DFT results

PBEsol on r²SCAN geometries gives Bi on Zr's site in amorphous Ru50Zr50 (mean over sites) (remark: the same calculation in r2SCAN missed its lab check; a learned potential made the glass; only 1 site gave a value; sites were chosen for an easy hop of the host's atom) a vacancy-mechanism activation energy referenced to Zr self-diffusion, ΔEm − Eb with Eb positive for attraction of -0.38 eV.

PBEsol on r²SCAN geometries gives Nb on Zr's site in amorphous Ru50Zr50 (mean over sites) (remark: the same calculation in r2SCAN missed its lab check; a learned potential made the glass; only 1 site gave a value; sites were chosen for an easy hop of the host's atom) a vacancy-mechanism activation energy referenced to Zr self-diffusion, ΔEm − Eb with Eb positive for attraction of 0.31 eV.